Ge1 La1 O5 Y1 (space group Pc), O-site As (site 4 of 10), 1/20 substitution / optB88-vdW (remark: doubtful: it includes the strain energy of another functional's geometry) / substitutional energy: 5.9 eV
CdO (space group Fm-3m), (110) surface, 8.3 Å film / PBEsol / work function φ: 4.9 eV
Mg3CdO4 (space group Pm-3m) / PBE / formation energy referenced to the Fm-3m phases of MgO and CdO: 123.1 meV/atom
palladium thiophosphate (Pd3P2S8) (space group P-3m1), atomically thin sheet, 1-layer / r2SCAN+D3(BJ) / E_vac − E_VBM: 6.7 eV
Ag1 Au2 Mg3 Y3 (space group Amm2) / r2SCAN (remark: doubtful: the cell and its end members may not have kept one structure) / formation energy referenced to the P-62m phases of YAgMg and YAuMg: -1.233 meV/atom
C2 Si1 Ta1 (space group P3m1), neutral Ta vacancy, 36-site supercell / PBEsol / near-Fermi-level density of states (DOS, window half-width ≈ 0.4 eV): 0.259 states/eV per atom
α-quartz silicon dioxide, (0001) surface plane, t_film = 7.4 Å / LAK / CBM depth below vacuum: 4.7 eV; vs expt.: SiO2 (phase not stated): electron affinity = 0.9 eV
corundum-type lutetium(III) sulfide / PBEsol / mean high-frequency relative permittivity: 6.708 / static refractive index n(0) averaged over directions: 2.590 / double refraction (n_e − n_o): -0.017